Computed values

r2SCAN meta-GGA predicts that Al4PtRhY2 in Amm2, #38 has a field gradient's asymmetry (Rh) of 0.70, a field gradient Vzz (Pt) of 12.3 ×10²¹ V/m² and a field gradient's asymmetry (Pt) of 0.55.

r2SCAN meta-GGA gives PdPt in Pmmn, #59 a field gradient's asymmetry (Pd) of 0.04, a field gradient Vzz (Pt) of 1.09 ×10²¹ V/m² and a field gradient's asymmetry (Pt) of 0.06.

r2SCAN meta-GGA gives NbCr2Pt8 in Immm a field gradient's asymmetry (Cr) of 0.84.

r2SCAN meta-GGA predicts that NbMnNiPt in Pmmm has a field gradient's asymmetry (Nb) of 0.59 and a field gradient's asymmetry (Mn) of 0.24.

r2SCAN meta-GGA gives AuGaMgPd in Pmmm, #47 a field gradient's asymmetry (Pd) of 0.07.

r2SCAN meta-GGA gives La3Zn2 in I4/mmm, #139 a field gradient's asymmetry (Zn) of 0.00.

r2SCAN meta-GGA predicts that Hf3Ni2Au3 in P-62m has a field gradient's asymmetry (Hf) of 0.61 and a highest NQR line (Hf) of 172 MHz.

r2SCAN meta-GGA predicts that InIr2La2 in P4/mbm, #127 has a field gradient's asymmetry (La) of 0.34, a field gradient Vzz (Ir) of 19.0 ×10²¹ V/m² and a field gradient's asymmetry (Ir) of 0.51.

r2SCAN meta-GGA gives MgNiPt6 in P4/mmm, #123 a field gradient's asymmetry (Ni) of 0.18.

r2SCAN meta-GGA gives La2AgAu2 in P4/mbm a field gradient's asymmetry (La) of 0.08.

r2SCAN+rVV10 predicts that AuBaLaSTe2 in Cmcm, #63 has a field gradient's asymmetry (Ba) of 0.18.

r2SCAN+rVV10 gives Au2Bi2PdSb2 in C2/m, #12 a field gradient's asymmetry (Pd) of 0.33, a field gradient Vzz (Au) of 13.9 ×10²¹ V/m² and a field gradient's asymmetry (Au) of 0.26.

r2SCAN meta-GGA predicts that Cu2Ga2LaPt in Cmmm, #65 has a field gradient's asymmetry (Cu) of 0.25.

r2SCAN meta-GGA gives gold-197 Mössbauer spectra of AuRh2V2 in P4/mbm, #127 a field gradient's asymmetry (Au) of 0.00.

r2SCAN meta-GGA gives La2Pt4ScZn3 in P-4m2, #115 a field gradient's asymmetry (La) of 0.08.

r2SCAN meta-GGA predicts that LaEu2Pt3Pb3 in Amm2 has a field gradient's asymmetry (La) of 0.13 and a field gradient's asymmetry (Eu) of 0.49.

r2SCAN+rVV10 gives MnAuTe4 in P2/m a field gradient's asymmetry (Mn) of 0.16, a field gradient Vzz (Au) of 24.1 ×10²¹ V/m² and a field gradient's asymmetry (Au) of 0.36.

r2SCAN meta-GGA predicts that BaYAuS3 in Cmcm has a field gradient's asymmetry (Ba) of 0.16.

r2SCAN meta-GGA predicts that Fe2PtCu in Pmmn has a field gradient's asymmetry (Fe) of 0.10, a field gradient Vzz (Pt) of 5.44 ×10²¹ V/m², a field gradient's asymmetry (Pt) of 0.08 and a field gradient's asymmetry (Cu) of 0.10.

r2SCAN meta-GGA gives Au3La2Rh2 in C2/m, #12 a field gradient's asymmetry (La) of 0.06.

r2SCAN meta-GGA gives Ca2Ge2Pt3 in C2/m, #12 a field gradient's asymmetry (Ge) of 0.58.

r2SCAN meta-GGA gives Ca3MgAu6Ge4 in Imm2 a field gradient's asymmetry (Mg) of 0.04.

r2SCAN meta-GGA gives Ba2PtRhSn4 in Amm2, #38 a field gradient's asymmetry (Rh) of 0.45, a field gradient Vzz (Pt) of 10.0 ×10²¹ V/m² and a field gradient's asymmetry (Pt) of 0.94.

r2SCAN meta-GGA predicts that La3IrIn3Ge2 in P-62m has a field gradient's asymmetry (La) of 0.92, a field gradient Vzz (Ir) of 7.08 ×10²¹ V/m² and a field gradient's asymmetry (Ir) of 0.00.

r2SCAN meta-GGA predicts that CoNi2Pt3 in Cmmm, #65 has a field gradient's asymmetry (Co) of 0.15.

r2SCAN+rVV10 gives antimony-121 Mössbauer spectra of CaLaSb in I4/mmm, #139 a field gradient's asymmetry (Sb) of 0.00.

r2SCAN+rVV10 predicts that Au4BaBi2Ca in R-3m, #166 has a field gradient's asymmetry (Ba) of 0.00, a quadrupole coupling size (Ba) of 0.255 MHz and a highest NQR line (Ba) of 0.127 MHz.

r2SCAN+rVV10 gives TlCeHgTe3 in Cmcm a field gradient's asymmetry (Tl) of 0.33, a field gradient Vzz (Hg) of -11.5 ×10²¹ V/m², a field gradient's asymmetry (Hg) of 0.48, a quadrupole coupling size (Hg) of 108 MHz and a highest NQR line (Hg) of 56.0 MHz.

r2SCAN meta-GGA predicts that Ir2NiRh in C2/m, #12 has a field gradient's asymmetry (Ni) of 0.49 and a field gradient Vzz (Rh) of 2.94 ×10²¹ V/m².

r2SCAN meta-GGA gives LaAu3In in Cmcm a field gradient's asymmetry (La) of 0.30.

r2SCAN meta-GGA predicts that FeInPt6 in P4/mmm, #123 has a field gradient's asymmetry (Fe) of 0.18.

r2SCAN meta-GGA predicts that MoNi5Pt6 in Cmmm, #65 has a field gradient's asymmetry (Mo) of 0.32.